DFT results

1. monoclinic ZrTiSeTe3 (Pm), indium on the titanium site, substituted fraction x = 1/4: rVV10 N(E) within ~0.4 eV of EF 0.400 states/eV per atom
2. cubic Au3In (Pm-3m), neutral nitrogen interstitial defect, 32-atom supercell: r²SCAN N(E) within ~0.4 eV of EF 0.322 states/eV per atom